DFT results

Compound & Symmetry & Method & B_0 [GPa] \\
\hline
cubic Li₇MgCu₄Si₄ & P4̄3m & DFT (r2SCAN) & 76 \\